Simulation summary

r²SCAN+U gives Fe3CrO6 (R32) a D_calc of 5.21 g/cm³ and a ΔE vs. competing phases of 12 meV/atom. r²SCAN linear response predicts that SrTcO3 (Pnma) (transition: Néel) has a θCW (linear response) of -941 K, a width of the magnon spectrum calculated by linear response of 218 meV and a spin-wave velocity vsw from linear-response theory of 77.7 km/s. r2SCAN predicts that Ba2Co2O5 (P4/mmm) has a magnetization M of 0.00 μB/atom. r²SCAN+U predicts that CrVO3 (P63/mmc) has a D_calc of 4.81 g/cm³, a ΔE vs. competing phases of 142 meV/atom and a DOS at EF of 0.27 per eV per atom.